DFT results

formula  functional  result
GaP (dopant: Mg, doping density: 10^17.05/cm³, growth: 750 °C at anion share 0.7)  VASP (PBEsol with hybrid band edges)  log₁₀ of the hole density in cm⁻³ 17.02; acceptor depth 0.0392 eV; base-10 logarithm of the compensating charge per cubic centimeter 14.74; supersaturation Δμ -0.181 eV
GaAs:C with 40% GaP ([C] = 10^17.9 cm⁻³, T<sub>growth</sub> = 1000 °C, anion share 0.3)  VASP (PBEsol with hybrid band edges)  log₁₀ of the hole density in cm⁻³ 17.83; acceptor depth 0.0280 eV; supersaturation Δμ 0.767 eV